Computed values

r²SCAN predicts that monoclinic Nb3HfC4 [C2/m] has a total magnetic moment per atom of 0.0 μB/atom.